Calculated properties

Within transition-state theory on RPBE//r2SCAN+rVV10, the reaction O-AlMe2* + H2 → O-AlHMe* + CH4 (co-reactant's ligand exchange; following O-H* + AlMe3 → O-AlMe2* + CH4; the grafted Al is bonded to one O and one OH of the surface) on α-cristobalite SiO2(101) with 4.9 single silanols per nm² (1.63 nm² cell) (remark: r2SCAN+rVV10 missed its lab check on barriers) is found to have a log10 of the rate of crossing the barrier in s⁻¹ (from the gas at 1 Torr, per free site, 100 °C) of -17.8, a log10 of the rate of crossing the barrier in s⁻¹ (from the gas at 1 Torr, per free site, 200 °C) of -13.0, a log10 of the rate of crossing the barrier in s⁻¹ (from the gas at 1 Torr, per free site, 300 °C) of -9.9 and a log10 of the rate of crossing the barrier in s⁻¹ (from the gas at 1 Torr, per free site, 400 °C) of -7.7.